{"formula": "monoclinic HfO2", "sg": "P21/c", "case": "S on O's site next to Y on Hf's site, charge +3, at a 3-fold site of O, C1 symmetry", "xc": "PBEsol at r²SCAN's lattice", "remark": "the structure may be metastable in r2SCAN; may depend on the cell's size and k-points", "d_min(S–O) at the defect [Å]": 1.652}
{"formula": "TaN(100) (cubic, clean, distorted)", "case": "S atom (in OS; bonded to O, and to Ta of the surface) of reacted SOCl2 (split into OS (on Ta) and 2 × Cl (on Ta)), surface coverage 0.65 nm⁻²", "xc": "r²SCAN+rVV10", "remark": "the thin slab distorts; the surface is metastable, as it has a lower form; other products may be lower", "sulfur–oxygen bond length [Å]": 1.68, "S–Ta(surf) bond length [Å]": 2.44, "height along the surface normal, measured from the adsorbate-free slab's topmost heavy atom [Å]": 1.8}